DFT results

- amorphous SiO2 film surface with an areal OH density of 4.1/nm², reaction [C5H8O2]H* + RuO4 → [C5H8O2]ORuO2(OH)* at a full inhibitor layer of pivalic acid (bound by tBuCOOH + OH* → C5H9O2* + H2O; 2.8 per nm²), slab cell with a surface area of 1.45 nm²: optB88-vdW//r²SCAN+rVV10 (remark: not checked against measurements; one patch of a glass that a learned potential made; the slab has a lower form) transition-state energy (relative to the separated reactants) 0.87 eV, activation barrier (from the adsorbed state) 1.55 eV, reaction energy (from the separated reactants to the adsorbed products) -1.01 eV